{"formula": "Os2AgS2Cl", "sg": "I4/mmm", "xc": "r2SCAN meta-GGA", "incompressibility [GPa]": 64}
{"formula": "LiAgZn4Al2O8", "sg": "P21/c", "xc": "r2SCAN meta-GGA", "incompressibility [GPa]": 127}
{"formula": "BaTbCuTeS2", "sg": "Pnma", "xc": "r2SCAN meta-GGA", "incompressibility [GPa]": 54}
{"formula": "TaNi2Pd", "sg": "P4mm", "xc": "r2SCAN meta-GGA", "incompressibility [GPa]": 238}
{"formula": "Ti2NCl2 MXene", "xc": "r2SCAN meta-GGA", "incompressibility [GPa]": 46}
{"formula": "V8Ag7GdO8F32", "sg": "P1", "xc": "r2SCAN meta-GGA", "incompressibility [GPa]": 33}
{"formula": "AlHf2", "sg": "P63/mmc", "xc": "r2SCAN meta-GGA", "incompressibility [GPa]": 118}
{"formula": "SnV11S16", "sg": "P2/m", "xc": "r2SCAN meta-GGA", "incompressibility [GPa]": 74}
{"formula": "IrBi2", "sg": "P21/c", "xc": "r2SCAN meta-GGA", "incompressibility [GPa]": 102}
{"formula": "Rh5Ge3", "sg": "P-3m1", "xc": "r2SCAN meta-GGA", "incompressibility [GPa]": 157}
{"formula": "RhNi7As7Se8S", "sg": "P1", "xc": "r2SCAN meta-GGA", "incompressibility [GPa]": 96}
{"formula": "Os2Sc3Si3", "sg": "Cmcm", "xc": "r2SCAN meta-GGA", "incompressibility [GPa]": 147}